Simulation summary

compound & symmetry & theory & result & experiment \\
\hline
hexagonal BeNaP & P63/mmc & HSEsol & net moment 0.0 μB/atom & - \\
hexagonal CoFe3Sc2 & P63/mmc & PBE & largest atomic moment 1.97 μB; magnetisation 0.79 T; size of the spin polarisation at Fermi level 9 %; lead of parallel spins over the best other order 48 meV per magnetic atom & - \\
hexagonal RhZr3Hf2Sb3 & P63/mcm & r2SCAN & density 9.70 g/cm³; cohesive energy 5.50 eV/atom; states at Fermi level 0.87 per eV per atom & - \\
ZnIn2S4 & Cmc21 & HSE06 & computed band gap 2.6 eV & ZnIn2S4 (phase not stated): band gap = 2.6 eV (single crystal, photoelectric measurements) \\
tetragonal WCdRa2O6 & I-42m & r2SCANh & computed least direct gap 2.93 eV; density 7.30 g/cm³; energy above competing phases 286 meV/atom & - \\
trigonal TlOsP2O8 & P-3 & r2SCAN & energy of formation -1.8 eV/atom & - \\
tetragonal MnRbF5 & P4/mmm & r2SCAN+U & net moment 0.0 μB/atom & - \\
orthorhombic ReHfB4 & Cmmm & r2SCAN & net moment 0.0 μB/atom & - \\